Computed values

With r2SCAN, we obtain for the YCoGa (100) surface (space group Pnma) (Y-terminated, with Co beneath) a surface energy of 1.62 J/m².

With r2SCAN, we obtain for the (010) surface of TmNiGa2 (space group Cmcm) (ending in Tm over 2 Ga) a surface energy of 1.40 J/m².

With r2SCAN, we obtain for the Nb2InC MAX phase (10-10) surface (terminated by In (out of Nb2In), with 2 Nb (out of Nb2In) and 2 C beneath) a surface energy of 1.82 J/m².

With r2SCAN, we obtain for the B33 HfPt (010) surface (space group Cmcm) (Hf-terminated, with Pt beneath) a surface energy of 1.85 J/m².

With r2SCAN, we obtain for the ScAl(BO3)2 (2-1-16) surface (space group R-3) (O-terminated, with B, O, O, O, ScAl and O beneath) a surface energy of 1.26 J/m².

Calculations on the Ag3SnP7 (100) surface (space group P21/m) (Ag2Sn-terminated, with 3 P beneath) with r2SCAN yield a surface energy of 0.64 J/m².

Calculations on the rocksalt MgS (110) surface (space group Fm-3m) (terminated by a half layer of MgS, with MgS beneath) with r2SCAN yield a surface energy of 0.78 J/m².

Calculations on the scheelite LaNbO4 (101) surface (LaO-terminated, with O beneath) with r2SCAN yield a surface energy of 1.03 J/m².